Simulation summary

SiMe3F adsorbed on α-quartz SiO2(0001) with 9.7 geminal silanols per nm² (coverage 0.70 per nm², intact) was studied in ωB97M-V//r²SCAN+rVV10 (remark: the same calculation in r2SCAN+rVV10 missed its lab check), where its adsorption energy (negative if bound) equals -0.49 eV. O2 adsorbed on the hydroxylated monoclinic HfO2 (-111) surface (2.3 terminal OH/nm² and 2.3 bridging OH/nm²) (molecular adsorbate, areal density 0.76 nm⁻²) was studied in RPBE-D3//r²SCAN+rVV10 (remark: not checked against measurements), where its adsorption energy (negative if bound) equals -0.10 eV.